Calculated properties

ZrSi2 (C2/c), Sr substitutional on Zr, substituted fraction x = 1/10; GGA-PBEsol; DOS near EF (about ±0.4 eV) 0.217 states/eV per atom
Heusler MnRh2Al; r²SCAN; DOS near EF (about ±0.4 eV) 0.547 states/eV per atom; spin polarization around the Fermi energy 61.15 %; largest local spin magnetic moment μ_spin 3.737 μ_B
Sc3Au2AlZn3 (Cm); HSE; DOS near EF (about ±0.4 eV) 0.379 states/eV per atom
TaSnPtS6, two-dimensional structure; TM; DOS near EF (about ±0.4 eV) 0.317 states/eV per atom